DFT results

Compound & Space group & Case & Functional & Remark & Result \\
\hline
O3-NaRhO2 & R-3m & Rh on Na's site, in the growth that favours it most & r²SCAN with HSE06 band edges & further charges may be stable & formation energy (charge 0, Fermi level at VBM) 2.35 eV \\
petedunnite (CaZnSi2O6) & C2/c & Al on Si's site, in the growth that favours it most & r²SCAN with HSE06 band edges & - & formation energy (charge +2, Fermi level at VBM) 1.05 eV; formation energy (charge 0, Fermi level at VBM) 1.74 eV; formation energy (charge -1, Fermi level at VBM) 3.46 eV \\
orthorhombic BaGeO$_{3}$ & - & K$_\text{Ba}$ defect, growth conditions giving the lowest defect formation energy & r²SCAN with HSE06 band edges & - & formation energy (charge +1, Fermi level at VBM) 1.64 eV; formation energy (charge 0, Fermi level at VBM) 1.68 eV; formation energy (charge -1, Fermi level at VBM) 3.19 eV \\
MgCdTeSe & R3m & Cd vacancy, in the growth that favours it most & r²SCAN+rVV10 with HSE06 band edges & further charges may be stable & formation energy (charge +2, Fermi level at VBM) 1.73 eV; formation energy (charge -1, Fermi level at VBM) 1.83 eV; formation energy (charge -2, Fermi level at VBM) 2.90 eV \\